Compound, Symmetry, Case, Theory, Result
LaYTa2O8, C2, "neutral Ta vacancy (site 2 of 2), 24-atom cell", AM05, total spin moment per cell 1 μB; maximum atom-resolved spin moment 0.383 μB
K4AgAuAs2, C2/m, -, PET-MAD-S 1.6 (machine-learned potential), bulk modulus K 24 GPa